## Sn3AsTe2 (space group I4/mmm)
MACE-MPA-0 (machine-learned potential) results
modulus of rigidity (Hill average): 20.59 GPa
modulus of elasticity (Hill average): 52.89 GPa
elastic constant C11: 73.62 GPa
elastic constant C12: 44.43 GPa
elastic constant C13: 17.57 GPa
elastic constant C33: 67.84 GPa